{"formula": "cesium calcium magnesium arsenide (Cs2CaMgAs2)", "sg": "P-4m2", "xc": "r²SCAN+rVV10", "in-plane (ab) hole effective mass [m0]": 2.0, "hole eff. mass (c direction) [m0]": 6.5}
{"formula": "intermetallic Sr3Al2Bi4", "sg": "C2/c", "xc": "r²SCAN+rVV10", "hole eff. mass (14° from ab-plane normal) [m0]": 0.085, "effective hole mass at right angles to that direction [m0]": 0.47}
{"formula": "C6H16O4SSn", "sg": "P-1", "xc": "r²SCAN+rVV10", "mh* (18° from b) [m0]": 3.9, "effective hole mass along a direction tilted 24° from the normal to the b–c plane [m0]": 6.3, "hole eff. mass (17° from ab-plane normal) [m0]": 7.3}
{"formula": "cesium lanthanum cerium sulfide (Cs2LaCeS4)", "sg": "P2/m", "xc": "r²SCAN+rVV10", "m*h,b [m0]": 26}
{"formula": "mercury zinc cobalt fluoride (HgZnCoF6)", "sg": "P-31c", "xc": "r²SCAN+U", "in-plane (ab) hole effective mass [m0]": 20, "hole eff. mass (c direction) [m0]": 18}
{"formula": "Ba2 Ca1 Cu1 F14 Sb2", "sg": "C2/c", "xc": "DFT-r2SCAN", "m*h,b [m0]": 3.6, "valence-band hole effective mass at an angle of 2° to a [m0]": 9.7}
{"formula": "Cs2 K1 Nb1 Po4", "sg": "I-42m", "xc": "r²SCAN+rVV10", "in-plane (ab) hole effective mass [m0]": 0.73, "hole eff. mass (c direction) [m0]": 1.2}
{"formula": "Fe2(C2O4)(HPO4)2·2H2O", "sg": "P-1", "xc": "r²SCAN+U+rVV10", "m*h (2° off [011]) [m0]": 10, "effective hole mass along a direction tilted 26° from the normal to the b–c plane [m0]": 29}
{"formula": "CaZnSi2O6 clinopyroxene", "xc": "DFT-r2SCAN", "valence-band hole effective mass at an angle of 6° to a [m0]": 2.9, "m*h,b [m0]": 2.9, "hole eff. mass (6° from ab-plane normal) [m0]": 6.9}
{"formula": "barium lanthanum ruthenium oxide (BaLa2RuO7)", "sg": "P2_1/c", "xc": "DFT-r2SCAN", "m*h (2° off [10−1]) [m0]": 5.9, "m*h (24° off [101]) [m0]": 27, "m*h,b [m0]": 31}
{"formula": "C26H46O4", "sg": "P-1", "xc": "r²SCAN+rVV10", "valence-band hole effective mass at an angle of 2° to a [m0]": 5.8, "mh* (4° from b) [m0]": 42}
{"formula": "NaSr3SbO6", "sg": "R-3c", "xc": "DFT-r2SCAN", "in-plane (ab) hole effective mass [m0]": 3.3, "hole eff. mass (c direction) [m0]": 2.5}